DFT results

At the GFN1-xTB (tight binding) level, Ti (space group P6/mmm) (+1.5% [11-20]/[0001] shear strain) shows an elastic strain energy of 0.273 meV per atom and a shear component of the stress tensor of 0.303 GPa.